Computed values

According to r²SCAN, In on Ga's site next to Si on Ga's site in wurtzite GaN (P63mc) (charge +1, C1 symmetry, local vibrational mode: the 2nd highest of 7, mainly a stretch of N-Si) has an isotopic shift Δν in the harmonic approximation (³⁰Si relative to ²⁸Si at the Si atom of the defect) of -5.9 cm⁻¹ and a harmonic wavenumber shift Δν for ¹⁵N-for-¹⁴N substitution at one nitrogen atom 1.77 Å from the defect's silicon of -12.5 cm⁻¹.